Calculated properties

With GGA-PBEsol, we obtain for a two-dimensional structure of TiSeTe an electron work function of 5.23 eV.
With GGA-PBE, we obtain for lead zirconium titanium oxide (Pb<sub>3</sub>ZrTi<sub>2</sub>O<sub>9</sub>) in P4/mmm (remark: doubtful) a hole effective mass m<sub>h</sub>* harmonically averaged over directions of 1.669 m_0.
With GGA-PBE, we obtain for hexagonal LiO in P63/mmc (-0.8% uniaxial strain along [11-20]) a static dielectric constant ε<sub>0</sub> of 10.0.
Calculations on SnSiO<sub>4</sub> in Cc (-1.5% axial strain in the [100] direction) with GGA-PBE yield a V/N of 21.5 Å^3/atom.
Calculations on tantalum titanium silicide (TaTi<sub>3</sub>Si<sub>4</sub>) in Pmmm with PW91 (remark: doubtful: it includes the strain energy of another functional's geometry) yield a formation enthalpy of -0.43 eV per atom.
Calculations on perovskite potassium zinc fluoride (-2.25% axial strain in the [001] direction) with rSCAN yield a conduction-band effective mass of 0.46 m_0.
With revPBE, we obtain for WMoO6 in P4cc (+2% biaxial strain in the (110) plane) a calculated E<sub>gap</sub> of 0.29 eV.
With DFT-LDA, we obtain for CdI2-type hafnium disulfide (biaxially strained by +0.5% in the (0001) plane) a V/N of 20.9 Å^3/atom.
Calculations on Al<sub>2</sub>SbAs in F-43m with LAK (remark: doubtful: it includes the strain energy of another functional's geometry) yield a formation enthalpy of -0.36 eV per atom.
With optB88-vdW, we obtain for platinum ditelluride (PtTe<sub>2</sub>) in P-3m1 (remark: doubtful) a ⟨v<sub>F</sub>⟩ of 5.151 10⁵ m/s.
Calculations on In2AlAsSb2 in C2/m with GGA-PBE yield a V/N of 27.1 Å^3/atom.
With rev-vdW-DF2, we obtain for Ba2BiTaO6 in Pmm2 (on the lattice of Pb2BiTaO6) a conduction-band effective mass of 0.95 m_0.
Calculations on gallium aluminum antimonide (GaAlSb<sub>2</sub>) in Cm with r²SCAN yield a hole effective mass m<sub>h</sub>* harmonically averaged over directions of 0.132 m_0.
With rev-vdW-DF2, we obtain for VGe<sub>2</sub>Bi in R3m an electronic DOS in a window of about ±0.2 eV centered on the Fermi energy of 0.681 states/eV per atom, a ⟨v<sub>F</sub>⟩ of 2.765 10⁵ m/s, a spin polarization P close to the Fermi level of 4.27 % and a largest atomic spin magnetic moment of 1.244 μB.
Calculations on intermetallic La<sub>5</sub>Pb<sub>3</sub> in P6<sub>3</sub>/mcm with r²SCAN yield an electronic DOS in a window of about ±0.4 eV centered on the Fermi energy of 0.870 states/eV per atom.
In the lab, CsCl (Pm-3m) shows a band gap of 8.3 eV. Calculations on rock-salt cesium chloride with HSE06@PBE yield a calculated minimum vertical band gap of 6.210 eV.
With GGA-PBE, we obtain for SrAs<sub>2</sub>O<sub>6</sub> in P-31m (keeping the CaAs<sub>2</sub>O<sub>6</sub> lattice) a conduction-band effective mass of 0.47 m_0.
With GGA-PBEsol, we obtain for cobalt platinum silicide (CoPtSi<sub>2</sub>) in P4/mmm a V/N of 12.3 Å^3/atom.
With WC, we obtain for intermetallic Ti<sub>2</sub>MoNbRu<sub>4</sub> in Pmmm (biaxially strained by -3.6% in the (100) plane) an electronic DOS in a window of about ±0.2 eV centered on the Fermi energy of 0.924 states/eV per atom.
Calculations on In<sub>2</sub>Ga<sub>2</sub>P<sub>2</sub>SbAs in Cm with r²SCAN yield a volumetric mass density of 5.085 g/cm³, a mean NN distance of 2.470 angstrom, a unit cell dimension a of 13.67 angstrom, a cell length b of 8.305 angstrom, a c of 9.920 angstrom and a conventional unit-cell parameter β of 133.3 degrees.
With GGA-PBE, we obtain for strontium manganese oxide (SrMn<sub>2</sub>O<sub>4</sub>) in C2/c (+1.5% axial strain in the [100] direction) a largest atomic spin magnetic moment of 2.957 μB, an elastic strain energy of 0.508 meV atom⁻¹ and a uniaxial normal stress (compression negative) of 0.851 GPa.
Calculations on ZrPCl in P3m1 with GGA-PBE yield a conduction-band effective mass of 1.13 m_0.
With PBE+D3(BJ), we obtain for β-NaFeO2-type magnesium silicon nitride (biaxially strained by -1.2% in the (010) plane) an elastic strain energy of 2.718 meV atom⁻¹ and a mean in-plane stress σ<sub>∥</sub> (positive = tensile) of -3.229 GPa.
With GGA-PBEsol, we obtain for Zn2SSe in P3m1 a calculated E<sub>gap</sub> of 1.40 eV.